Simulation summary

crystal  symmetry  case  method  maximum first-shell bond length around nitrogen [angstrom]  ε_⊥ (normal to the (100) plane) [%]
ScAl3N4  Cm, monoclinic  biaxial ε_∥ = +2%, (100) plane  DFT (r2SCAN)  2.146  -2.095